Calculated properties

[r²SCAN+rVV10] IrSiTe3 (R-3): total magnetic moment per atom = 0.00 μ_B/atom
[PBE] tetragonal Ge3B4O8Te4 (I-4): crystal density = 2.43 g/cc, decomposition energy (negative if stable) = 44 meV atom⁻¹, cohesive energy of the solid = 5.20 eV atom⁻¹
[r²SCAN+U] tetragonal FeSO4 (I-4): maximum local magnetic moment = 3.37 μB, net magnetization = 0.00 T, E(lowest non-FM order) − E(FM) = -3 meV per magnetic atom [lab value: FeSO4 (orthorhombic, Cmcm): ordered moment = 4.1 μB (for Fe, 4.2 K)]
[r²SCAN] EuOs3B2 (P6/mmm): V/N = 13.5 Å3/atom
[r²SCAN] La2CoGe6 (Pm): computed band gap Eg = 0.00 eV
[r²SCAN] hexagonal Zr6CdPb (P-6m2): formation energy per atom = -0.15 eV atom⁻¹
[PBE] orthorhombic LiBe2H5 (C2221): computed band gap Eg = 4.64 eV
[r²SCAN] rhombohedral Tl2Hf(BO3)2 (R-3m): optical dielectric constant calculated with r2SCAN = 4.14
[r²SCAN] orthorhombic Ni(CN)Cl (Cmce): maximum local magnetic moment = 1.49 μB, net magnetization = 0.00 T, E(lowest non-FM order) − E(FM) = -133 meV per magnetic atom
[r²SCAN] TiFeP (Pnma): bulk modulus B0 = 188 GPa
[r²SCAN] tetragonal NdMnGe (P4/nmm) (remark: 4f moments left out): total magnetic moment per atom = 0.00 μ_B/atom
[PBE] monoclinic SmCuTeSe (P21/c) (remark: 4f moments left out): total magnetic moment per atom = 0.00 μ_B/atom